Q: What does r2SCAN give for Nb11W5 (Pm-3m)?
A: The enthalpy of formation is -0.02 eV/atom.

Q: What does r2SCAN give for Ba7MgMn4Fe4O24 (Cm)?
A: The maximum on-site magnetic moment is 3.35 μB, the Js is 0.66 T, the abs((N_↑ − N_↓)/(N_↑ + N_↓)) at EF is 100 % and the lowest energy among non-FM spin configurations, referenced to FM is 11 meV per magnetic atom.